Computed values

We ran r2SCAN+rVV10 on the band of the O-H stretch of weakly hydrogen-bonded OH bonded to Si (the lower in wavenumber of 2 such; 2 modes per cell) at the reacting site before the step O-H* + MoCl5 → O-MoCl4* + HCl on low-cristobalite SiO2(101) (single-silanol coverage: 4.9 nm⁻²) (cell area 1.6 nm²) (remark: such values missed their lab check in r2SCAN+rVV10) and found that its intensity-weighted mean harmonic frequency is 3697 cm-1 and its harmonic frequency of the deuterated isotopologue (D replacing H) is 2693 cm-1.